At the HSE06 ΔSCF on r2SCAN geometries level, a Ga atom (with a share of the trapped electrons; neighbours O at 1.93, 1.94, 2.07 and 2.31 Å; nearest metal Ga at 2.49 Å; 4.91 Å from the defect) at an O vacancy holding one H (charge -1; as H on metal; the missing O was bonded to 2 Ga and 1 Zn; nearest metals Ga at 1.9 Å, Zn at 2.1 Å, Ga at 2.7 Å, Ga at 3.1 Å and Zn at 3.4 Å) in InGaZnO4 in the amorphous state (remark: not checked against measurements; a learned potential made the glass; it may ionize in a larger cell; metals trap two of the electrons, and in HSE06 such forms are almost never as stable as charge +1; without the cell's charged background, about 0.2 eV higher per unit of positive charge) shows an E_B(Ga 2p) − ⟨E_B(Ga 2p, defect-free film)⟩ of -0.96 eV.